First-principles data

PET-MAD-S 1.6 (machine-learned potential) gives ordered PbS₀.₅Se₀.₅ (Fmmm) a bulk modulus of 52 GPa.
LDA predicts that ordered Cd₀.₇₅Hg₀.₂₅O(010) surface (Pmn2₁) (12.7 Å thick film) has an ionization energy of 6.15 eV.
TM gives Co_Y⁰ (17-fold site) in Y₃Co₂Al₉ intermetallic (C2/m) (calculated in a cell of 28 atoms) a density of states within about 0.4 eV of the Fermi level of 0.574 states/eV per atom.
GFN1-xTB (tight binding) gives Hg substituting for B (site 3 of 5) in GaB5P6 (P1) (1 in 10) a calculated gap between filled and empty levels of 0.000 eV.
rVV10 predicts that Ge₂SbSe₃ (P2₁/m) has a lowest optical phonon at the zone centre (negative if imaginary) of 32.01 cm⁻¹.
HSE06 predicts that Ag_Zn (site 3 of 6) in magnesium zinc oxide (MgZn₆O₇) (Cm) (1 in every 18 substituted) has a calculated gap between filled and empty levels of 1.185 eV, a net spin moment of the cell of 1 μB and a largest spin moment on one atom of 0.411 μB.
r²SCAN predicts that niobium tungsten nickel germanide (Nb₃WNi₄Ge₄) (Pm) has a volume of 13.9 Å³/atom.
r2SCAN+D3(BJ)-ATM predicts that the (001) surface of cadmium tin oxide (CdSnO₂) (P2₁/m) (15.3 Å thick film) has a calculated band gap of 1.33 eV.
EAM (force field) gives the (100) surface of Au₃Cu₇ intermetallic (C2/m) (13.3 Å thick film) a surface energy of 1.64 J/m2.
r²SCAN gives Va_Mn⁰ (14-fold site) in manganese carbide (Mn₄C) (Pm3̄m) (calculated in a cell of 40 atoms) a density of states within about 0.4 eV of the Fermi level of 0.747 states/eV per atom and a spin polarisation near the Fermi level of -29.19 %.
HISS+SOC predicts that a sheet of CaTlBr3 (P21/m) (2 layers) has an ionization energy of 7.26 eV.
optPBE-vdW predicts that strontium iron cobalt nitride (Sr₂FeCoN₄) (Cmc2₁) has a density of states within about 0.4 eV of the Fermi level of 0.631 states/eV per atom and an energy of mixing from SrFeN2 and SrCoN2 in the Cmce structure of -13.60 meV/atom.
PBEsol gives Cu substituting for Si in Fe3Si (Fm-3m) (25% Cu) a density of states within about 0.4 eV of the Fermi level of 0.963 states/eV per atom, a spin polarisation near the Fermi level of -2.70 %, a net spin moment of the cell of 21.75 μB and a largest spin moment on one atom of 2.477 μB.
PBEsol gives Mn₃FeCo₄ intermetallic (Pmm2) a density of 9.429 g/cm³, a mean distance to the nearest neighbour of 2.392 Å, a lattice constant a of 2.432 Å, a lattice constant b of 3.882 Å, a lattice constant c of 8.515 Å and a mean distance from Fe to its 12 nearest neighbours of 2.428 Å.
MS-PBEl predicts that the (110) surface of BaCaHgBi2 (Cmc21) (9.4 Å film) has an ionization energy of 3.92 eV.
r²SCAN gives In2Ga3Al2P7 (R3m) a lattice constant a of 3.949 Å and a lattice constant c of 67.96 Å.
PET-OMAD-S+D3(BJ) (machine-learned potential) gives Al₂GaPSb₂ (Cm) a bulk modulus of 64 GPa.
PBEsol predicts that La2FeCoO6 (R-3) has an energy of formation of -2.42 eV/atom.
PBEsol predicts that the (101) surface of Ba₄Sr₄Ca₅ intermetallic (I4/m) (5.5 Å thick film) has a density of states within about 0.2 eV of the Fermi level of 1.539 states/eV per atom.
PBEsol predicts that Mg2Sc3Ag (P4/mmm) has a bulk modulus of 60 GPa.
LDA gives Au₂AgZn₄ intermetallic (C2/m) a density of states within about 0.4 eV of the Fermi level of 0.260 states/eV per atom.
PBEsol predicts that GeS₅Sc₅(010) surface (C2/m) (7.8 Å thick film) has a surface energy of 0.67 J/m2.
SG4 predicts that O₆SbSr₂Y(010) surface (P2₁/c) (11.7 Å thick film) has an electron affinity of 3.04 eV.
HISS predicts that Va_In⁰ (site 2 of 2) in ordered In₀.₆Al₀.₄As (C2/m) (calculated in a cell of 30 atoms) has a density of states within about 0.4 eV of the Fermi level of 0.406 states/eV per atom.
MS0 gives Va_Ti⁰ (next to 8 Ni and 6 Ti) in Ti₃MoNi₂ intermetallic (P4/mmm) (calculated in a cell of 24 atoms) a density of states within about 0.4 eV of the Fermi level of 0.883 states/eV per atom.
r²SCAN gives Rb2K2CdP2 (R-3m) a calculated widest gap near the Fermi level of 1.045 eV and a calculated gap between filled and empty levels of 1.045 eV.
r²SCAN predicts that the (100) surface of GdCo2B2C (I4/mmm) (3.5 Å film) has a net moment of 1.53 μB/atom.
HSE06 predicts that the (110) surface of VRuGa intermetallic (I4mm) (10.6 Å thick film) (remark: doubtful: it includes the strain energy of another functional's geometry) has a surface energy of 1.81 J/m2.
HSE06 predicts that the (010) surface of AuAg₄Al intermetallic (Cmmm) (12.5 Å thick film) has a work function of 4.22 eV.
HSE06 gives lithium lutetium selenide (LiLuSe₂) (R3̄m) a shear modulus (Hill average) of 28.71 GPa, a Young's modulus (Hill average) of 71.08 GPa, an elastic constant C11 of 105.1 GPa, an elastic constant C12 of 26.89 GPa, an elastic constant C13 of 19.75 GPa and an elastic constant C33 of 72.04 GPa.
HSE06 predicts that CScSeY(112̄0) surface (R3m) (7.1 Å thick film) has an ionization energy of 4.27 eV.
LDA gives rubidium copper gold oxide (Rb₂CuAuO₄) (Amm2) a calculated band gap of 0.43 eV.